[HSE06 + one-dimensional multiphonon theory] zinc-blende InP (F-43m), Rh on In's site, net spin 0 μB at charge +2 and 1 μB at charge +1 (remark: such values missed their lab check badly, and real capture can be far faster): σp (direct multiphonon, 300 K, q = +1) = 1.7e-15 cm², σp (direct multiphonon, 150 K, q = +1) = 1.2e-15 cm², σp (direct multiphonon, 450 K, q = +1) = 1.9e-15 cm², hole trapping coefficient at 300 K via direct multiphonon emission, trap charge state +1 prior to capture = 2.4e-08 cm³/s, activation energy of the hole capture cross section near 300 K for charge state +1 = 0.01 eV
[ωB97M-V/SMD//B3LYP-D4] the fifth transition state in the aqueous cleavage of the Si-N bond of Si(NH2)2(OH)-N(SiH3)2 (a cluster model of silicon nitride) by two HF, 3 further explicit waters, etchant at 1 mol/L, its parts already together, associative path; at this point: H transfer: Si-N Wiberg bond order (bond to the leaving group) = 0.41, partial charge on the central Si from IAO population analysis = 1.84 e, leaving N atom charge (IAO) = -1.08 e
[TASK on r²SCAN+rVV10 geometries] a shorted capacitor of polar (Pca21) Hf0.5Zr0.5O2 (001) between Ti-ended TiN(111) electrodes, 8 cation planes thick, ordered alloy, rock-salt TiN strained to fit the film, abrupt single-domain model, polarization counted from cubic fluorite, with 1/2 O removed and 1/2 F added for each outermost cation at its top interface, polarized toward the top interface (remark: the same calculation in HSE06 missed its lab check): conduction-band offset from the electrode Fermi level (P away from the interface) = 1.15 eV, Schottky barrier for electrons ΦBn (P toward the contact) = 0.95 eV, p-type Schottky barrier with polarisation pointing away from the interface = 4.20 eV, p-type Schottky barrier with polarisation pointing towards the interface = 4.40 eV
[r²SCAN+rVV10] TiSi2O6 (amorphous), one He atom, at one cell's bottleneck, in a ring of 3 Ti, 3 Si and 6 O atoms, centred 2.24 Å from the nearest atom of the undisturbed glass, closest contact He to O 2.38 Å, at the transition state (remark: a learned potential made the glass): largest harmonic wavenumber of the guest species with the host immobilized = 410 cm-1, 2nd highest harmonic vibrational wavenumber of the guest in the rigid glass = 380 cm-1
[RPBE//rev-vdW-DF2] SiH3N(CH3)2* → SiH2N(CH3)2* + H* on I-precovered, Si-terminated Mo3Si(110) (5.9 I/nm²), surface cell area 1.35 nm² (remark: the layer rearranges into a higher form than its reference, and a lower one may exist; getting through the layer probably has a higher barrier): transition-state energy referenced to the vapor-phase reactant = 2.37 eV
[LAK on r²SCAN geometries] amorphous In-Ga-Zn-O (In:Ga:Zn = 2:1:3), O atom (neighbours Zn at 1.85 Å (which has 3 O), Zn at 1.93 Å (4 O), In at 2.07 Å (5 O); 3.37 Å from the defect) at an O vacancy (charge +2; the missing O was bonded to 1 Ga and 3 Zn; nearest metals Zn at 2.3 Å, Zn at 2.4 Å, Zn at 2.6 Å, Ga at 3.0 Å and Zn at 3.4 Å) (remark: such values missed their lab check; a learned potential made the glass): ¹⁷O C_Q = 4.37 MHz, EFG asymmetry parameter η = 0.30
[rev-vdW-DF2] formation of HCO* and OH* from HCOOH* on molybdenum (110) precovered with (CH3)3CN at an areal density of 2.9 × 10¹⁴ cm⁻², surface cell area 1.75 nm² (remark: this method missed its lab check on clean surfaces' barriers): reaction barrier measured from the adsorbed reactant = 0.33 eV, Ea,rev (from separately adsorbed products) = 1.79 eV
[r²SCAN on HSE06 geometries] cassiterite (O2Sn), substitutional Rh on the Sn site (Rh_Sn), charge 0, spin 1/2, about D2h symmetry, nucleus: Sn with 6 O at 2.06 to 2.07 Å, 5.87 Å from the atom with the most spin, mean of 4 alike (remark: the isotropic part lacks core polarization): a_iso(¹¹⁹Sn) = 2.92 MHz, ¹¹⁹Sn dipolar hyperfine coupling T (A∥ = a_iso + 2T) = -0.06 MHz
[HSE06 ΔSCF on r²SCAN+rVV10 geometries] a-Si3N4 whose surface holds 4.3 F and 4.3 NH per nm², surface N atom (bonded to H and 2 Si, and to W of the adsorbate; 0.7 Å below the adsorbate-free surface's top heavy atom) beside intact adsorbed WF6, coverage = 0.86/nm2 (remark: its lab check passed, but had no case like this; one small patch, and a learned potential made the glass; the surface is metastable, as it has a lower form; at best metastable, as a reacted form is lower): N 1s BE (vs. E_vac of the adsorbate-free surface, one-point calibration to experiment) = 403.86 eV, EB(N 1s) − EB(substrate N 1s) = 0.95 eV
[LDA] Ruddlesden-Popper Ba4Ti3O10, (001) film at 0% biaxial strain, space group Fmm2, the ideal Ruddlesden-Popper cell's axes a ≤ b (remark: not checked against measurements): cell length a = 3.950 Å, b = 3.950 Å, lattice constant c = 28.807 Å, volume per formula unit = 224.77 Å3, average M–X–M angle between connected octahedra = 176.4 °
[DD-PBE0 on HSE06 geometries] zinc-blende Si0.5Ge0.5 (F-43m), Co interstitial defect (Co_i), an ordered alloy, charge +1, spin 1, about Td symmetry, nucleus: Ge with 4 Si at 2.40 Å, 4.86 Å from the atom with the most spin, mean of 4 alike (remark: the isotropic part lacks core polarization): ⁷³Ge Fermi contact hyperfine interaction = 1.37 MHz, ⁷³Ge axial hyperfine parameter b (defined by A∥ = a + 2b) = 0.04 MHz
[transition-state theory on HSE06-D3(BJ)//r²SCAN+rVV10 with a CCSD(T) cluster correction] α-cristobalite SiO2(101) slab terminated by 4.9 single Si–OH groups per nm² of surface, etch step (*NH)Si(CH3)3 + H2O(g) → *NH2 + Si(CH3)3(OH)(g) (H2O breaking the last Si-N back bond), 1.63 nm² surface cell (remark: r2SCAN+rVV10 missed its lab check on barriers; a lower path may exist): common logarithm of the rate in s⁻¹ per empty site for crossing the barrier from the gas at 1 Torr and 25 °C = -11.4, common logarithm of the rate in s⁻¹ per empty site for crossing the barrier from the gas at 1 Torr and 250 °C = -6.2, common logarithm of the rate in s⁻¹ per empty site for crossing the barrier from the gas at 1 Torr and 600 °C = -3.4, log10 k (k in s⁻¹, reaction from the adsorbed state, 25 °C) = -10.8, log10 k (k in s⁻¹, reaction from the adsorbed state, 250 °C) = -1.4, log10 k (k in s⁻¹, reaction from the adsorbed state, 600 °C) = 3.5